Formula & Space group & System & Method & Remark & Result & measured \\
\hline
Mn$_{3}$Ir & P6$_{3}$/mmc & uniaxial [1$\bar{1}$00] strain of +3% & SevenNet-0 (machine-learned potential) & - & total energy per atom referenced to zero strain 1.294 meV/atom; σ (uniaxial, tension positive) 2.704 GPa & - \\
SrZrN$_{2}$ & R$\bar{3}$m & biaxial ε$_{∥}$ = -1.6%, (0001) plane & PET-MAD-S 1.6 (machine-learned potential) & without LO-TO splitting & highest-frequency Γ mode without LO–TO splitting 618 cm^-1 & - \\
Mg$_{2}$TiGeO$_{6}$ & R3 & uniaxial [0001] strain of -1.6% & rigid-ion Morse (force field) & - & cell volume per atom 10 Å³ per atom & - \\
SiO2 & Fd-3m & -2.4% uniaxial strain along [111] & HSE06@PBE & - & calculated electronic band gap 7.1 eV & unstrained SiO2 (phase not stated): band gap 9.0 eV (indirect) \\
Zn$_{3}$InScO$_{6}$ & R3m & - & DFT-r2SCAN & - & orientationally averaged effective hole mass (harmonic average) 1.129 m_0 & - \\
WMoS$_{3}$Se & P3m1 & biaxial ε$_{∥}$ = +3%, (0001) plane & PBE+D3(BJ) & doubtful & static dielectric constant κ 13 & - \\
Ag1 As2 Cu1 S2 & Pmn2_1, orthorhombic & (001) biaxial strain, ε = +0.5% & PBE+D3(BJ) & - & density of electronic states g(E) within roughly 0.4 eV on either side of the Fermi level 0.098 states/eV per atom & - \\
PbZnTe$_{2}$ & P$\bar{6}$m2 & - & PBE+D3(BJ)+U & - & average electron effective mass 0.10 m_0 & - \\